Calculations on the gas-phase reaction Al(dmap)3 → Al(dmap)2 + dmap (dmap: 1-dimethylamino-2-propoxo) with r2SCAN-D4//PBE0-D3(BJ) (remark: not checked against measurements) yield a bond dissociation enthalpy at 298 K of 457.4 kJ/mol.
Calculations on the gas-phase reaction Sc(iPr-amd)3 → Sc(iPr-amd)2 + iPr-amd (iPr-amd: N,N'-diisopropylacetamidinato) with r2SCAN-D4//PBE0-D3(BJ) (remark: not checked against measurements) yield a bond dissociation enthalpy at 298 K of 444.9 kJ/mol.
Calculations on the gas-phase reaction PH2I → PH2 + I with ωB97M(2)//PBE0-D3(BJ) yield a bond dissociation enthalpy at 298 K of 211.5 kJ/mol.
Calculations on the gas-phase reaction Fe(dmp)2 → Fe(dmp) + dmp (dmp: 3-dimethylaminopropyl) with r2SCAN-D4//PBE0-D3(BJ) (remark: not checked against measurements; a ground state's spin is unsure) yield a bond dissociation enthalpy at 298 K of 297.0 kJ/mol.
With ωB97M-V//PBE0-D3(BJ), we obtain for the gas-phase reaction PCl → P + Cl (remark: unsure, as CCSD(T) disagrees) a bond dissociation enthalpy at 298 K of 335.5 kJ/mol, a Gibbs energy of reaction at 298 K and 1 bar of 308 kJ/mol, a Gibbs energy of reaction at 500 K and 1 bar of 289 kJ/mol and a Gibbs energy of reaction at 700 K and 1 bar of 270 kJ/mol.
Calculations on the gas-phase reaction HfBr(OMe)3 → Hf(OMe)3 + Br with ωB97M(2)//PBE0-D3(BJ) (remark: not checked against measurements) yield a bond dissociation enthalpy at 298 K of 454.6 kJ/mol.
With PBE0-D3(BJ), we obtain for the gas-phase reaction Si(SiMe3)(OMe)3 → Si(OMe)3 + SiMe3 a bond dissociation enthalpy at 298 K of 328.7 kJ/mol and a reaction entropy at 298 K and 1 bar of 178 J/(mol K).
Calculations on the gas-phase reaction InEt3 → InEt2 + Et with CCSD(T)//PBE0-D3(BJ) (remark: not checked against measurements) yield a bond dissociation enthalpy at 298 K of 241.6 kJ/mol.
With r2SCAN-D4//PBE0-D3(BJ), we obtain for the gas-phase reaction TiCp2(OH)2 → TiCp2(OH) + OH (remark: not checked against measurements) a bond dissociation enthalpy at 298 K of 341.4 kJ/mol.
With ωB97M(2)//PBE0-D3(BJ), we obtain for the gas-phase reaction NbPhF4 → NbF4 + Ph (remark: not checked against measurements) a bond dissociation enthalpy at 298 K of 283.6 kJ/mol.
With CCSD(T)//PBE0-D3(BJ), we obtain for the gas-phase reaction BMe2F → BMe2 + F (remark: not checked against measurements) a bond dissociation enthalpy at 298 K of 707.6 kJ/mol.
Calculations on the gas-phase reaction Ge(OH)2 → Ge(OH) + OH with ωB97M(2)//PBE0-D3(BJ) (remark: not checked against measurements) yield a bond dissociation enthalpy at 298 K of 451.2 kJ/mol.
Calculations on the gas-phase reaction Ru(C2H4)(CO)4 → Ru(CO)4 + C2H4 with CCSD(T)//PBE0-D3(BJ) yield a bond dissociation enthalpy at 298 K of 126.0 kJ/mol.
Calculations on the gas-phase reaction CuCp(C2Me2) → CuCp + butyne (C2Me2: 2-butyne, butyne: 2-butyne) with ωB97M(2)//PBE0-D3(BJ) (remark: this method missed its lab check) yield a bond dissociation enthalpy at 298 K of 187.5 kJ/mol.
Calculations on the gas-phase reaction InCl2(OSiH3) → InCl(OSiH3) + Cl with ωB97M-V//PBE0-D3(BJ) (remark: not checked against measurements) yield a bond dissociation enthalpy at 298 K of 363.9 kJ/mol, a Gibbs energy of reaction at 298 K and 1 bar of 324 kJ/mol, a Gibbs energy of reaction at 500 K and 1 bar of 295 kJ/mol and a Gibbs energy of reaction at 700 K and 1 bar of 267 kJ/mol.
Calculations on the gas-phase reaction Cu(nacnac)(CO) → Cu(nacnac) + CO (nacnac: N,N'-dimethyl-2,4-pentanediiminato) with ωB97M(2)//PBE0-D3(BJ) (remark: this method missed its lab check) yield a bond dissociation enthalpy at 298 K of 152.6 kJ/mol.
Calculations on the gas-phase reaction Zn(CF3)Cl → Zn(CF3) + Cl with ωB97M(2)//PBE0-D3(BJ) yield a bond dissociation enthalpy at 298 K of 440.6 kJ/mol.
With ωB97M(2)//PBE0-D3(BJ), we obtain for the gas-phase reaction Ti(MeCp)(OH)3 → Ti(MeCp)(OH)2 + OH (remark: not checked against measurements) a bond dissociation enthalpy at 298 K of 401.1 kJ/mol.
Calculations on the gas-phase reaction ZnEt2(py) → ZnEt2 + pyridine (py: pyridine) with r2SCAN-D4//PBE0-D3(BJ) (remark: not checked against measurements) yield a bond dissociation enthalpy at 298 K of 42.0 kJ/mol.
Calculations on the gas-phase reaction NbF4(NMe2) → NbF4 + NMe2 with PBE0-D3(BJ) (remark: not checked against measurements) yield a bond dissociation enthalpy at 298 K of 288.7 kJ/mol and a reaction entropy at 298 K and 1 bar of 182 J/(mol K).
With PBE0-D3(BJ), we obtain for the gas-phase reaction Ca(dmamp)2 → Ca(dmamp) + dmamp (dmamp: 1-dimethylamino-2-methyl-2-propoxo) (remark: not checked against measurements) a bond dissociation enthalpy at 298 K of 426.2 kJ/mol and a reaction entropy at 298 K and 1 bar of 201 J/(mol K).
With ωB97M-V//PBE0-D3(BJ), we obtain for the gas-phase reaction YPh3 → YPh2 + Ph (remark: not checked against measurements) a bond dissociation enthalpy at 298 K of 343.9 kJ/mol, a Gibbs energy of reaction at 298 K and 1 bar of 291 kJ/mol, a Gibbs energy of reaction at 500 K and 1 bar of 252 kJ/mol and a Gibbs energy of reaction at 700 K and 1 bar of 214 kJ/mol.
Calculations on the gas-phase reaction TaEtF4 → TaEtF3 + F with CCSD(T)//PBE0-D3(BJ) yield a bond dissociation enthalpy at 298 K of 598.6 kJ/mol.
Calculations on the gas-phase reaction VCl3(NHMe) → VCl3 + NHMe with ωB97M(2)//PBE0-D3(BJ) (remark: not checked against measurements) yield a bond dissociation enthalpy at 298 K of 304.4 kJ/mol.